formula & space group & case & method & remark & result \\
\hline
orthorhombic VRh$_{2}$Pt & Ama2 & (100) slab, 8.6 Å slab & HISS & - & density of states within about 0.2 eV of the Fermi level 0.547 states/eV per atom \\
orthorhombic ZnGePAs & I2$_{1}$2$_{1}$2$_{1}$ & tin-on-germanium substitution, 1 out of 8 & PET-OMat-S (machine-learned potential) & - & substitution energy 0.07 eV \\
trigonal Ti$_{2}$TaW$_{2}$N$_{5}$ & P3m1 & carbon-on-nitrogen substitution (next to 3 Ta and 3 Ti), 1 out of 20 & r2SCAN+SOC & doubtful: it includes the strain energy of another functional's geometry & substitution energy 1.90 eV \\
cubic KVCl$_{6}$ & F$\bar{4}$3m & - & hybrid DFT (HSE06) & - & calculated smallest direct gap 1.990 eV \\
HgZn4S2Se3 & Cm & - & DFT (r2SCAN) & - & calculated band gap 1.23 eV \\
orthorhombic Co$_{2}$Ge & Pnma & - & DFT (PBEsol) & - & net magnetic moment 0.25 μB per atom \\
tetragonal CaLaYAg & P4mm & (110) slab, 10.2 Å slab & hybrid DFT (HSE06) & doubtful: it includes the strain energy of another functional's geometry & surface energy 0.68 J/m² \\
hexagonal Ti$_{5}$Co & P6$_{3}$/mmc & (10$\bar{1}$0) slab, 9.4 Å slab & BEEF-vdW & - & work function 3.94 eV \\
orthorhombic FeSn$_{2}$ & Fmmm & manganese-on-tin substitution (site 2 of 2), 1 out of 24 & DFT (PBEsol) & - & substitution energy 1.08 eV \\
triclinic GaAl$_{6}$P$_{3}$As$_{4}$ & P$\bar{1}$ & neutral arsenic-site vacancy (next to 4 Al and 2 Ga), 28-atom supercell, referenced to the pure elements & DFT (PBEsol) & - & formation energy 0.62 eV \\
RbKBrI & P4/mmm & (110) surface, 10.4 Å film & DFT (PBEsol) & - & ionization potential 5.76 eV \\
orthorhombic Sr$_{2}$ZnS$_{3}$ & Pnma & phosphorus-on-sulfur substitution (site 2 of 3), 1 out of 24 & r2SCAN+D3(BJ) & - & net spin moment of the cell 1 μB; largest spin moment on one atom 0.419 μB \\
SrRu4Sb12 & Im-3 & Bi substituting for Sb, 1 in 24 & SCAN+rVV10 & doubtful: it includes the strain energy of another functional's geometry & substitution energy 0.49 eV \\
orthorhombic ordered Cd$_{0.75}$Zn$_{0.25}$O & Cmmm & neutral zinc-site vacancy, 32-atom supercell, referenced to the pure elements & DFT-LDA & doubtful: it includes the strain energy of another functional's geometry & formation energy 4.48 eV \\
tetragonal IrRhNi$_{2}$ & I$\bar{4}$m2 & - & DFT-LDA & - & density of states within about 0.2 eV of the Fermi level 1.309 states/eV per atom; mean Fermi velocity 2.947 10⁵ m/s \\
MgScIrPt & P4mm & neutral Ir vacancy, 32-atom cell, from the pure elements & hybrid DFT (HSE06) & doubtful: it includes the strain energy of another functional's geometry & formation energy 2.00 eV \\